DFT results

* Rh in Fm-3m, in shear on (111) along [11-2], other stresses relaxed: RPBE true shear stress (at 1.4% shear strain) 1.75 GPa, true shear stress (at 3.5% shear strain) 4.21 GPa, true shear stress (at 7% shear strain) 7.69 GPa, true shear stress (at 10.5% shear strain) 10.1 GPa, true shear stress (at 12.2% shear strain) 10.8 GPa, true shear stress (at 14% shear strain) 11.1 GPa
* gas-phase dissociative electron attachment e⁻ + GaMe2(OEt) → GaMe(OEt) + CH3⁻: r²SCAN-D4//ωB97X-D3(BJ) (remark: not checked against measurements) thermochemical threshold energy at 0 K 3.05 eV
* gas-phase reaction Al(C2H5)Cl2 → Al(C2H5)Cl + Cl: RPBE//PBE0-D3(BJ) (remark: not checked against measurements) reaction enthalpy at 298 K 454.6 kJ/mol
* bare m-HfO2(-111) surface, reaction Hf(CF3COO)* + CF3COOH(g) → Hf(CF3COO)2* + H* (on O) at a top Hf atom (originally bonded to 6 O), 1.31 nm² cell: ωB97M-V//r²SCAN+rVV10 (remark: not checked against measurements; a state may be metastable) reaction energy of the ligand's uptake -2.12 eV
* wurtzite GaN in P63mc, Na on Ga's site, charge +1, spin 3/2, about C3v symmetry, nucleus: Ga with 4 N at 1.94 to 2.01 Å, 4.95 Å from the atom with the most spin: r²SCAN on HSE06 geometries (remark: the isotropic part lacks core polarization; in a test radical the isotropic part was over 25% off the all-electron value) isotropic ⁶⁹Ga hyperfine coupling a -3.66 MHz, axial ⁶⁹Ga hyperfine coupling b (A∥ = a + 2b) 0.02 MHz
* C in Fd-3m, Pd on C's site, charge -1, 3 unpaired electrons, no free-carrier scattering, 1e20 defects/cm³: PBEsol (partly with r²SCAN force constants) + T-matrix and Boltzmann transport (remark: the same calculation in r2SCAN missed its lab check on dopants that give free carriers; leaves out scattering by the defect's spin or reorientation; from a small supercell, whose images affect the defect strongly) mean phonon-defect scattering rate from the mass change alone (4 THz) 4.8 ns⁻¹, mean phonon-defect scattering rate from the mass change alone (6 THz) 74 ns⁻¹, mean phonon-defect scattering rate from the mass change alone (8 THz) 850 ns⁻¹, mean phonon-defect scattering rate from the mass change alone (12 THz) 110 ns⁻¹, mean phonon-defect scattering rate from the mass change alone (16 THz) 61 ns⁻¹, mean phonon-defect scattering rate from the mass change alone (24 THz) 80 ns⁻¹
* amorphous indium-gallium oxide (1:5 In:Ga), O atom (neighbours Ga at 1.83 Å (which has 3 O), Ga at 1.89 Å (5 O), Ga at 1.99 Å (5 O); 2.93 Å from the defect) at an O vacancy (charge +1; the missing O was bonded to 3 Ga; nearest metals Ga at 1.8 Å, Ga at 1.8 Å, Ga at 2.1 Å, Ga at 3.6 Å and Ga at 3.7 Å): r2SCAN (remark: not checked against measurements; a learned potential made the glass; this form is never the stable one in HSE06) isotropic ¹⁷O hyperfine coupling -52.4 MHz, principal ¹⁷O hyperfine value (smallest in size) -40.3 MHz, principal ¹⁷O hyperfine value (middle in size) -40.6 MHz, principal ¹⁷O hyperfine value (largest in size) -76.3 MHz
* 4H-SiC(0001) surface with one OH on every topmost Si atom, after substitution of F for 12.2 OH per nm², 0.98 nm² cell: HSE06//r²SCAN+rVV10 (remark: a rebuilt layer, which a real surface needn't reach; on the hexagonally stacked one of this polytype's two terraces; r2SCAN+rVV10 missed its lab check on level shifts; the starting surface has a lower form) shift of the vacuum level from the unmodified surface (against the potential deep in the slab) 2.65 eV
* diffusion of O toward the bulk at the Ni/Si-terminated NiSi(111) surface, axes b < a < c, the most weakly bound atom of an adsorbed layer of 5.2 O atoms/nm² (4 per cell), with the others left on the surface, from its most stable site up to 2.15 Å deep to that 2.15 to 4.3 Å deep: BEEF-vdW + harmonic transition-state theory on rescaled rev-vdW-DF2 geometries and vibrations (remark: not checked against measurements; the layer reconstructs the surface, and other reconstructions may be lower; a lower route may have been missed) log10 of the rate constant in s⁻¹ (200 °C) -6.0, log10 of the rate constant in s⁻¹ (300 °C) -2.6, log10 of the rate constant in s⁻¹ (400 °C) -0.2
* a-InGaZnO (In:Ga:Zn = 1:4:1), O atom (of a hydroxyl; neighbours Ga at 1.85 Å (which has 4 O), In at 2.22 Å (6 O); H at 0.969 Å; 0.97 Å from the defect) at interstitial H (charge +1; as a hydroxyl; nearest metals Ga at 2.5 Å, In at 2.7 Å, Ga at 2.8 Å, In at 3.1 Å and Ga at 3.2 Å): r2SCAN (remark: such values missed their lab check; a learned potential made the glass; the sign means little, as η is near 1) quadrupole coupling C_Q of ¹⁷O 7.14 MHz, field-gradient asymmetry η 0.89
* the gas-phase dissociative ionization e⁻ + AlCl2(NEt2) → AlCl2 + NEt2⁺ (rearranged) + 2 e⁻: PBE0-D3(BJ)//ωB97X-D3(BJ) (remark: not checked against measurements) thermochemical threshold energy at 0 K 8.90 eV
* α-In2Se3/α-In2Se3 bilayer (top layer fourfold side up, bottom layer fourfold side down, stacking AbBcA BaCcB), at -4% biaxial strain, sites lettered from the bottom, anions in capitals: optB86b-vdW (remark: not checked against measurements; a layer's own planes slip at some shifts, so it may keep its form only by symmetry) valence band maximum relative to the vacuum above -4.872 eV, conduction band minimum relative to the vacuum above -4.359 eV
* amorphous In-Ga-Zn oxide (In:Ga:Zn = 4:2:3), O atom (neighbours Ga at 1.81 Å (which has 4 O), Zn at 1.92 Å (4 O), In at 2.23 Å (5 O); 3.45 Å from the defect) at an O vacancy (charge 0; the missing O was bonded to 2 In and 2 Zn; nearest metals In at 1.7 Å, In at 2.2 Å, Zn at 2.2 Å, Zn at 2.6 Å and In at 3.4 Å), 1 eV broadening, energy scale calibrated to ZnO's measured peak: LAK with a full core hole on r²SCAN geometries (remark: not checked against measurements; a learned potential made the glass) peak cross-section of the O K-edge absorption (1st of 3 peaks) 1.23 Mb, peak cross-section of the O K-edge absorption (2nd of 3 peaks) 0.40 Mb, peak cross-section of the O K-edge absorption (3rd of 3 peaks) 0.41 Mb
* gas-phase reaction Al(EtCp)(CH3)2 → Al(EtCp) + C2H6: ωB97M-V//PBE0-D3(BJ) (remark: not checked against measurements) reaction enthalpy at 298 K 51.3 kJ/mol
* isolated slab with 6 metal-atom layers built from bulk P42/nmc HfO2 in the (001) orientation, indexed on a 3.6 × 3.6 × 5.2 Å cell, in-plane lattice relaxed, with areas as cut, bare: r²SCAN+rVV10 (remark: not checked against measurements; the film left that phase as it relaxed, and what it became depends on the search) mean cation Bader charge in cation layer 1 (counted from the surface, mean of both faces) 2.60 e, mean cation Bader charge in cation layer 2 (counted from the surface, mean of both faces) 2.64 e, mean cation Bader charge in cation layer 3 (counted from the surface, mean of both faces) 2.65 e
* amorphous InGaZnO4, O atom (neighbours Ga at 1.76 Å (which has 4 O), In at 1.99 Å (4 O); 3.55 Å from the defect) at an O vacancy holding one H (charge -1; as H on metal; the missing O was bonded to 2 In and 1 Zn; nearest metals In at 1.9 Å, Zn at 2.2 Å, In at 2.2 Å, Ga at 3.3 Å and Ga at 3.6 Å): HSE06 on r²SCAN geometries (remark: such values missed their lab check; a learned potential made the glass; it may ionize in a larger cell; metals trap two of the electrons, and in HSE06 such forms are almost never as stable as charge +1; includes a lasting rearrangement of the glass) quadrupole coupling C_Q of ¹⁷O 5.70 MHz, field-gradient asymmetry η 0.73